DFT results

When La₃Mg₂Pt₃ (space group #193) is calculated with r2SCAN, the mean Bader effective charge QB of La is 1.28 e, the mean Bader effective charge QB of Mg is 1.47 e and the mean Bader effective charge QB of Pt is -2.22 e.